intermediate of the proton-transfer (protolysis) reaction IrCl3 + N2H4 → Ir(NH2NH)Cl2 + HCl in the gas phase, triplet, whose only reacting bonds are the old H-N and the new Ir-N
functional: ωB97X-D3(BJ)
entropy at 298 K and 1 bar relative to the separated reactants: -172.6 J/(mol K)
Cl-H distance (additional bond between the two reactants): 1.93 Å
Cl-H Mayer bond order (additional bond between the two reactants): 0.29
total Hirshfeld charge on the first reactant's atoms: -0.46 e
net spin population on the first reactant's atoms: 1.95

reactant complex of the gas-phase protolysis CuI + HN(CH3)2 → Cu(N(CH3)2) + HI, singlet state
functional: ωB97X-D3(BJ)
entropy at 298 K and 1 bar relative to the separated reactants: -148.4 J/(mol K)
total Hirshfeld charge on the first reactant's atoms: -0.24 e

an intermediate of the gas-phase protolysis Mo(NH2)3Cl2 + NH3 → Mo(NH2)4Cl + HCl, doublet, whose only reacting bonds are the old H-N and the new Mo-N, off the path
functional: ωB97X-D3(BJ)
entropy at 298 K and 1 bar relative to the separated reactants: -139.7 J/(mol K)
total Hirshfeld charge on the first reactant's atoms: -0.16 e
net spin population on the first reactant's atoms: 0.98

product complex of the gas-phase reaction Ru(dmpd)2 + Si(NH2)4 → Ru(dmpd)(NH2) + Si(NH2)3(CH(C(CH2)(CH3))2), singlet; second reactant: a molecular model of an amino group; surface modeled: silicon nitride; dmpd: 2,4-dimethylpentadienyl
functional: ωB97X-D3(BJ)
entropy at 298 K and 1 bar relative to the separated reactants: -161.4 J/(mol K)
Ru-N distance (shorter additional bond between the two reactants): 2.22 Å
Ru-N Mayer bond order (shorter additional bond between the two reactants): 0.36
Ru-N distance (longer additional bond between the two reactants): 2.23 Å
Ru-N Mayer bond order (longer additional bond between the two reactants): 0.35
Ru-Si distance (additional bond between the two reactants): 2.72 Å

the reactant complex of the gas-phase protolysis PtCl2(CO)2 + (CH3)2NNH2 → Pt(CH3N(CH3)NH)Cl(CO)2 + HCl, singlet
functional: ωB97X-D3(BJ)
entropy at 298 K and 1 bar relative to the separated reactants: -163.7 J/(mol K)
total Hirshfeld charge on the first reactant's atoms: -0.01 e

pre-reactive complex of the abstraction Al(CH3)2Cl + O → Al(CH2)(CH3)Cl + OH in the gas phase, 2S+1 = 3
functional: ωB97X-D3(BJ)
entropy at 298 K and 1 bar relative to the separated reactants: -104.0 J/(mol K)
Al-O distance (additional bond between the two reactants): 1.75 Å
Al-O Mayer bond order (additional bond between the two reactants): 1.10
total Hirshfeld charge on the first reactant's atoms: 0.28 e
net spin population on the first reactant's atoms: 1.02

intermediate of the gas-phase ligand exchange Ni(acac)2 + SiCl4 → Ni(acac)Cl + SiCl3OC(CH3)(CHC(CH3)(O)), triplet, with both the old and the new bonds; acac: acetylacetonate
functional: ωB97X-D3(BJ)
remark: a ground state's spin is unsure
entropy at 298 K and 1 bar relative to the separated reactants: -195.9 J/(mol K)

the reactant complex of the gas-phase protolysis MoOCl3 + HCOOH → MoO(HCOO)Cl2 + HCl, doublet
functional: ωB97X-D3(BJ)
entropy at 298 K and 1 bar relative to the separated reactants: -176.3 J/(mol K)
total Hirshfeld charge on the first reactant's atoms: -0.16 e
net spin population on the first reactant's atoms: 0.98

product-side complex on the gas-phase ligand-exchange pathway from TaBr5 + GeH4 to TaHBr4 + GeH3Br, singlet state
functional: ωB97X-D3(BJ)
entropy at 298 K and 1 bar relative to the separated reactants: -132.9 J/(mol K)
total Hirshfeld charge on the first reactant's atoms: -0.11 e

prereaction complex for gas-phase formation of Ta(NH2NH)(CH3)3Cl and HCl from Ta(CH3)3Cl2 and N2H4 by protonolysis, singlet state
functional: ωB97X-D3(BJ)
entropy at 298 K and 1 bar relative to the separated reactants: -194.2 J/(mol K)
total Hirshfeld charge on the first reactant's atoms: -0.42 e

the reactant complex of the gas-phase oxidative addition Mo(C6H6)(CO)2 + HCl → MoH(C6H6)Cl(CO)2, singlet
functional: ωB97X-D3(BJ)
entropy at 298 K and 1 bar relative to the separated reactants: -129.0 J/(mol K)
total Hirshfeld charge on the first reactant's atoms: -0.18 e

product complex (PC) for HfH(CH3O)3 + H2 → HfH2(CH3O)2 + CH3OH (protolysis, gas phase), singlet state
functional: ωB97X-D3(BJ)
entropy at 298 K and 1 bar relative to the separated reactants: -110.9 J/(mol K)
total Hirshfeld charge on the first reactant's atoms: 0.03 e

intermediate of the gas-phase ligand exchange Rh(EtCp)(CO)2 + AlH3 → RhH(CO)2 + AlH2(EtCp), singlet state, old and new bonds both present
functional: ωB97X-D3(BJ)
entropy at 298 K and 1 bar relative to the separated reactants: -149.8 J/(mol K)
Rh-Al distance (additional bond between the two reactants): 2.67 Å
Rh-Al Mayer bond order (additional bond between the two reactants): 0.34
total Hirshfeld charge on the first reactant's atoms: 0.15 e

product complex of the gas-phase ligand exchange Rh(C2H4)2(acac) + SiH3N(CH3)2 → Rh(N(CH3)2)(C2H4)2 + SiH3OC(CH3)(CHC(CH3)(O)), singlet; acac: acetylacetonate
functional: ωB97X-D3(BJ)
entropy at 298 K and 1 bar relative to the separated reactants: -205.9 J/(mol K)
Rh-Si distance (additional bond between the two reactants): 2.68 Å
Rh-Si Mayer bond order (additional bond between the two reactants): 0.24
Rh-H distance (additional bond between the two reactants): 1.68 Å
Rh-H Mayer bond order (additional bond between the two reactants): 0.48
total Hirshfeld charge on the first reactant's atoms: 0.16 e

an intermediate of the gas-phase silylation Rh(hfac)(CO)2 + SiHCl3 → Rh(SiCl3)(CO)2 + Hhfac, singlet, whose only reacting bonds are the old Rh-O and the new Rh-Si; Hhfac: hexafluoroacetylacetone (enol), hfac: hexafluoroacetylacetonate
functional: ωB97X-D3(BJ)
entropy at 298 K and 1 bar relative to the separated reactants: -158.4 J/(mol K)
Rh-H distance (additional bond between the two reactants): 1.55 Å
Rh-H Mayer bond order (additional bond between the two reactants): 0.88
total Hirshfeld charge on the first reactant's atoms: 0.17 e

prereaction complex for gas-phase formation of Hf(NH2)4 and HCl from Hf(NH2)3Cl and NH3 by protonolysis, singlet state
functional: ωB97X-D3(BJ)
entropy at 298 K and 1 bar relative to the separated reactants: -134.6 J/(mol K)
total Hirshfeld charge on the first reactant's atoms: -0.25 e